DFT results

| Compound | Space group | Case | Method | Remark | Result |
|---|---|---|---|---|---|
| quartz (SiO₂) | P3₂21, No. 154 | Liᵢ-C_Si pair, charge +1, C2 symmetry | HSE06 at r2SCAN's lattice | - | ⟨d(C–O)⟩ over 2 O neighbors of the defect C 1.360 Å |
| monoclinic HfO₂ | P2₁/c, No. 14 | Zr_Hf-C_O pair, charge +3, at a 3-fold site of O, C1 symmetry | HSE06 at r2SCAN's lattice | - | ⟨d(C–O)⟩ over 2 O neighbors of the defect C 1.386 Å |
| bixbyite In2O3 | Ia-3 | Al on In's site next to C on O's site, charge +4, C1 symmetry | r2SCAN | further local modes may be missing | ⟨d(C–O)⟩ over 2 O neighbors of the defect C 1.280 Å; ⟨d(Al–O)⟩ over 3 O neighbors of the defect Al 1.767 Å; net integrated spin magnetization 0 μ_B |
| alpha-Al₂O₃ | R3̄c, No. 167 | Ga_Al-C_O pair, charge +2, C1 symmetry | HSE06 at r2SCAN's lattice | - | ⟨d(C–O)⟩ over 2 O neighbors of the defect C 1.511 Å |
| monoclinic ZrO₂ | - | Si_Zr-C_O pair, charge +2, at a 3-fold site of O, C1 symmetry | RPBE at r2SCAN's lattice | - | ⟨d(C–O)⟩ over 2 O neighbors of the defect C 1.447 Å; ⟨d(Si–O)⟩ over 2 O neighbors of the defect Si 1.762 Å |